Formula	Symmetry	expt.	Method	Formation energy [eV per atom]
SnAgSbSe$_{3}$	Pmn2$_{1}$, No. 31	-	DFT (r2SCAN)	-0.3
NbHS$_{2}$	P6$_{3}$/mmc, No. 194	-	rev-vdW-DF2	-0.9
BiSr	Cmcm, No. 63	-	DFT (r2SCAN)	-0.9
Li$_{2}$SO$_{4}$·H$_{2}$O	P1, No. 1	Li2SO4(H2O) (monoclinic, P21): formation enthalpy = -1730 kJ/mol (298 K)	DFT (PBEsol)	-1.7